Simulation summary

With r²SCAN on r²SCAN+rVV10 geometries, we obtain for a surface Si atom (bonded to 4 O, and to O of the adsorbate; 1.0 Å below the adsorbate-free surface's top heavy atom) beside intact adsorbed H2O2 on dried amorphous SiO2 substrate with exposed, strained silicon sites and 1.4 × 10¹⁴ free OH groups per cm² (adsorbed at a surface density of 0.69 × 10¹⁴ per cm²) (remark: one small patch, and a learned potential made the glass; the surface is metastable, as it has a lower form) a Bader charge on Si in the ground state of 3.22 e and a final-state Bader charge of Si, including the core-hole charge of 3.36 e.